Simulation summary

DFT (PBEsol) gives Lu₃AlTe₆ (R3̄) (remark: doubtful: the gap is so narrow that the bands may be inverted) an average electron effective mass of 0.40 m₀.

r2SCAN+D3(BJ) predicts that C₁₀H₁₄O₄Pt (P1̄) ((001) in-plane biaxial strain of -1.6%) has an average electron effective mass of 2.38 m₀.

hybrid DFT (HSE06) gives IrAuS₄ (P2/m) ((001) in-plane biaxial strain of +2.25%) an average electron effective mass of 0.51 m₀.

DFT-LDA gives triclinic tetrathiafulvalene (C₆H₄S₄) (pressurized to 1.5 GPa) (remark: doubtful) an average electron effective mass of 3.00 m₀.

hybrid DFT (HSE06) predicts that Ba₃SiSe (Imma) has an average electron effective mass of 0.38 m₀.

mTASK gives Sn₂Zr₂S₇Se (P3m1) an average electron effective mass of 0.69 m₀.

DFT (r2SCAN) gives Ga₂Sc₃N₅ (C2/m) ((010) in-plane biaxial strain of +1%) an average electron effective mass of 0.49 m₀.

hybrid DFT (HSE06) predicts that LiAlSe2 (I-42d) (-2.4% uniaxial strain along [100], other dimensions held) has an average electron effective mass of 0.38 m₀.

HSE06+D3 gives C₃H₃N₇O₃ (P1̄) ((100) in-plane biaxial strain of +0.8%) an average electron effective mass of 8.01 m₀.

mBEEF gives SiN₂ (Pa3̄) (-2.4% uniaxial deformation along [001]) an average electron effective mass of 0.65 m₀.

DFT-LDA gives C₆Al₂Cl₁₀N₂S₄ (P1̄) (+2% uniaxial deformation along [001]) (remark: doubtful) an average electron effective mass of 2.31 m₀.

GLLB-SC gives Ga₃AlN₄ (P3m1) an average electron effective mass of 0.23 m₀.

rVV10 gives Ge₂H₁₂B₂N₂ (P2₁/c) an average electron effective mass of 0.81 m₀.

r2SCAN+rVV10 gives Ge₃Cl₂Br₄ (P3̄m1) ((0001) in-plane biaxial strain of +1.2%) (remark: doubtful: the result may have an error that comes from the set-up or the analysis) an average electron effective mass of 0.51 m₀.

SCAN predicts that yttrium orthovanadate (I4₁/amd) ((100) in-plane biaxial strain of +2%) has an average electron effective mass of 1.18 m₀.

HSE06+D3 predicts that α-krypton difluoride (pressurized to 1 GPa) has an average electron effective mass of 1.05 m₀.

HSE06+D3 gives cadmium selenide (R3̄m) an average electron effective mass of 0.17 m₀. As measured, CdSe (phase not stated) has an electron mass of 0.13 m_e (300 K, zincblende and wurtzite not distinguished).

DFT (PBEsol) predicts that Cu₂SO₃ (P2₁/c) ((010) in-plane biaxial strain of -0.8%) has an average electron effective mass of 1.70 m₀.

rVV10 gives Rn (P6₃/mmc) an average electron effective mass of 0.26 m₀.

DFT (r2SCAN) gives Sc₂In₂P₃F₃ (C2) (-3% uniaxial deformation along [010]) an average electron effective mass of 0.28 m₀.

DFT (PBEsol) gives Ag2CdGeS3Se (Cm) (remark: doubtful: the gap is so narrow that the bands may be inverted) an average electron effective mass of 0.06 m₀.

r2SCAN+D3(BJ) gives C₄H₁₂Sn (Pnma) an average electron effective mass of 0.53 m₀.

hybrid DFT (HSE06) gives Mg₃MoN₄ (Pmn2₁) (+1.5% biaxial strain parallel to (010), zero out-of-plane strain) (remark: doubtful) an average electron effective mass of 2.42 m₀.

DFT (r2SCAN) predicts that Be2Zn3Se2Te3 (R3m) has an average electron effective mass of 0.19 m₀.

DFT (PBEsol) gives CaIn₂SiO₆ (Cc) (pressurized to 6 GPa) an average electron effective mass of 0.35 m₀.

hybrid DFT (HSE06) predicts that tungsten trioxide (P4̄2₁m) (-1.6% uniaxial deformation along [001]) (remark: doubtful) has an average electron effective mass of 0.41 m₀. Measurements on unstrained WO3 (P21/c) find an electron mass of 0.9 m_e (298 K, approximate value).

MGGAC gives GeTi₄C₄Sn (I4̄) (remark: doubtful) an average electron effective mass of 1.45 m₀.

DFT (r2SCAN) predicts that AgNCO (R3m) has an average electron effective mass of 0.66 m₀.

rMS-RPBEl predicts that BaRa₂Ga₃Si₃H₃ (R3) has an average electron effective mass of 0.36 m₀.

TASK gives Al₂NP (Pmma) (remark: doubtful: the cells may differ in a second way, such as a distortion that only some of them made, so their differences needn't come from the stated change) an average electron effective mass of 0.50 m₀.

DFT (r2SCAN) gives TaNb3N4 (Cm) an average electron effective mass of 0.49 m₀.

r2SCAN+D3(BJ) gives C₆H₂B₂Cl₂Te₄ (P1̄) (pressurized to 2 GPa) an average electron effective mass of 0.71 m₀.